{"compound": "Zr5Si3(0001) [P63/mcm]/Ge2As2Te5(0001) [P-3m1]", "method": "r2SCAN+rVV10", "remark": "this method failed a lab check: work of separation", "interfacial work of separation [J/m²]": 2.59}
{"compound": "CaMgC2O6(10-14) [R-3]/AlN(10-10) [P63mc]", "method": "r2SCAN+rVV10", "interfacial work of separation [J/m²]": 1.80, "smallest cross-interface atomic separation [Å]": 1.82, "interfacial dipole energy [eV]": -0.62}
{"compound": "AlGaAs2(100) [P-4m2] [zincblende (110)]/CuGaO2(01-12) [R-3m]", "method": "r2SCAN+rVV10", "interfacial work of separation [J/m²]": 0.83, "smallest cross-interface atomic separation [Å]": 1.84, "interfacial dipole energy [eV]": 0.39}
{"compound": "CoSi2(111) [Fm-3m]/SnO(001) [P4/nmm]", "method": "r2SCAN+rVV10", "remark": "this method failed a lab check: work of separation", "interfacial work of separation [J/m²]": 0.82}
{"compound": "Fm-3m Mg2Ge(110) on Cc Cu2GeS3(010)", "method": "r2SCAN+rVV10", "interfacial work of separation [J/m²]": 1.22, "smallest cross-interface atomic separation [Å]": 2.39, "interfacial dipole energy [eV]": -1.09}
{"compound": "Fe4N(111) [Pm-3m]/TiSi2(001) [Fddd]", "method": "r2SCAN+rVV10", "interfacial work of separation [J/m²]": 4.33, "smallest cross-interface atomic separation [Å]": 2.36, "ΔΦ (Fe4N relative to TiSi2) [eV]": 1.00}
{"compound": "WSe2(0001) [P63/mmc]/Ba3P14(011) [P21/c]", "method": "r2SCAN+rVV10", "interfacial work of separation [J/m²]": 0.16, "smallest cross-interface atomic separation [Å]": 3.02, "interfacial dipole energy [eV]": 0.15}
{"compound": "FePt(101) [P4/mmm]/ZrH2(101) [I4/mmm]", "method": "r2SCAN+rVV10", "interfacial work of separation [J/m²]": 2.83, "smallest cross-interface atomic separation [Å]": 1.93, "ΔΦ (FePt relative to ZrH2) [eV]": 0.95}
{"compound": "P63/mmc Ta2GaC(0001) on P3121 GaPO4(0001)", "method": "r2SCAN+rVV10", "remark": "this method failed a lab check: work of separation", "interfacial work of separation [J/m²]": 2.49}
{"compound": "WS2(0001) [P63/mmc]/AgAlTe2(103) [I-42d]", "method": "r2SCAN+rVV10", "interfacial work of separation [J/m²]": 0.21, "smallest cross-interface atomic separation [Å]": 2.68, "interfacial dipole energy [eV]": -0.34}
{"compound": "Cmcm InBr(010) on Pnma SrGd2O4(001)", "method": "r2SCAN+rVV10", "interfacial work of separation [J/m²]": 0.62, "smallest cross-interface atomic separation [Å]": 2.26, "interfacial dipole energy [eV]": 0.37}
{"compound": "CsPbBr3(100) [Pm-3m]/YF3(010) [Pnma]", "method": "r2SCAN+rVV10", "interfacial work of separation [J/m²]": 0.29, "smallest cross-interface atomic separation [Å]": 2.52, "interfacial dipole energy [eV]": -0.45}
{"compound": "TiN(001) on Ta-ended Ta2N(10−11) (ε-Fe2N structure)", "method": "r2SCAN+rVV10", "interfacial work of separation [J/m²]": 2.87, "interfacial work of adhesion (bounded above by 2γ of the metal) [J/m²]": 2.87, "angle of contact [°]": 52, "equilibrium interface separation deq [Å]": 1.81}
{"compound": "BaMg2P2(0001) [P-3m1]/ScAl3N4(010) [Cm] [wurtzite (11-20)]", "method": "r2SCAN+rVV10", "interfacial work of separation [J/m²]": 1.69, "smallest cross-interface atomic separation [Å]": 1.97, "interfacial dipole energy [eV]": -0.46}
{"compound": "Cmc21 Ag2GeS3(110) on P-4m2 HgCdTe2(001) [zincblende (100)]", "method": "r2SCAN+rVV10", "interfacial work of separation [J/m²]": 0.47, "smallest cross-interface atomic separation [Å]": 2.78, "interfacial dipole energy [eV]": 0.93}
{"compound": "TiAlN2(001) [P4/mmm] [rock salt (100)]/CaTi2O4(001) [Cmcm]", "method": "r2SCAN+rVV10", "interfacial work of separation [J/m²]": 2.27, "smallest cross-interface atomic separation [Å]": 1.80, "ΔΦ (TiAlN2 relative to CaTi2O4) [eV]": -0.13}
{"compound": "Pm-3m LuMg(110) on Pnma YAlO3(100)", "method": "r2SCAN+rVV10", "remark": "this method failed a lab check: work of separation", "interfacial work of separation [J/m²]": 2.39}
{"compound": "Cu(001) on SrHfO3(001) (orthorhombic perovskite structure)", "method": "r2SCAN+rVV10", "remark": "this method failed a lab check: a work of adhesion's change between two substrates", "interfacial work of separation [J/m²]": 1.23, "interfacial work of adhesion (bounded above by 2γ of the metal) [J/m²]": 1.23, "angle of contact [°]": 113}
{"compound": "BAs(110) [F-43m]/ScAlN2(110) [Pmc21] [wurtzite (10-10)]", "method": "r2SCAN+rVV10", "interfacial work of separation [J/m²]": 2.46, "smallest cross-interface atomic separation [Å]": 1.54, "interfacial dipole energy [eV]": 2.96}
{"compound": "SiGe(110) [F-43m]/MgNb2O6(100) [Pbcn]", "method": "r2SCAN+rVV10", "interfacial work of separation [J/m²]": 0.92, "smallest cross-interface atomic separation [Å]": 1.75, "interfacial dipole energy [eV]": 2.09}
{"compound": "R-3m RbNdO2(10-14) on P42/mnm TiO2(110)", "method": "r2SCAN+rVV10", "interfacial work of separation [J/m²]": 1.21, "smallest cross-interface atomic separation [Å]": 1.75, "interfacial dipole energy [eV]": -2.92}
{"compound": "In(101) deposited on Ti-terminated CaTiO3(010)", "method": "r2SCAN+rVV10", "remark": "this method failed a lab check: a work of adhesion's change between two substrates", "interfacial work of separation [J/m²]": 0.64, "interfacial work of adhesion (bounded above by 2γ of the metal) [J/m²]": 0.64, "angle of contact [°]": 76}
{"compound": "ZrPtGe(001) [Pnma]/Ti2AlC(0001) [P63/mmc]", "method": "r2SCAN+rVV10", "interfacial work of separation [J/m²]": 4.40, "smallest cross-interface atomic separation [Å]": 2.47, "ΔΦ (ZrPtGe relative to Ti2AlC) [eV]": -0.34}
{"compound": "P4/nmm Ba2OTe(001) on P63mc MgTe(10-10)", "method": "r2SCAN+rVV10", "interfacial work of separation [J/m²]": 0.39, "smallest cross-interface atomic separation [Å]": 2.92, "interfacial dipole energy [eV]": -1.50}